Simulation summary

The reaction Si-H* + HfCl4 → Si-HfCl3* + HCl on H-passivated Si(100)-2×1 with each dimer atom bonded to one H (1.18 nm² periodic slab model) was studied in r2SCAN+rVV10, where its newly formed Hf-Si bond length in the product equals 2.65 Å.